First-principles data

- InAl₄BP₆ [P3m1]: HSEsol+SOC computed direct band gap 0.968 eV
- CuIrSnS₄ [Imma]: DD-RSH-CAM computed band gap 1.68 eV
- Ti2MnFePt4 [Cmmm]: PBEsol density of states within about 0.4 eV of the Fermi energy 0.727 states/eV per atom, spin polarization ratio near the Fermi energy -34.59 %, Voigt–Reuss–Hill shear modulus 111.3 GPa, isotropic Young's modulus in the Voigt–Reuss–Hill (VRH) scheme 286.1 GPa, highest zone-center phonon frequency of the computed cell 270.7 cm-1, largest local spin magnetic moment μ_spin 3.192 Bohr magnetons
- NaLi3Sr2O4 [Cm]: RPA@r2SCAN (remark: doubtful: it includes the strain energy of another functional's geometry) heat of formation -2.27 eV per atom
- SrSnSe₂ [R-3m]: GLLB-SC reciprocal of the direction-averaged inverse hole effective mass 0.405 m0
- CsCdCuSe₂ [Cmme]: WC computed direct band gap 1.774 eV
- In₂S₃ [Imm2], uniaxial strain ∥ [100]: +1%: PBEsol energy difference ΔE with respect to the unstrained lattice 0.422 meV atom⁻¹, tension-positive uniaxial stress 0.587 GPa
- NiAuIn [Imma]: HISS density of states within about 0.2 eV of the Fermi energy 0.328 states/eV per atom